MgHfPdAg (F-43m) | DFT-r2SCAN | average QTAIM atomic volume of Mg: 5.8 Å³ | average QTAIM atomic volume of Hf: 14.9 Å³ | average QTAIM atomic volume of Pd: 26.2 Å³ | average QTAIM atomic volume of Ag: 24.2 Å³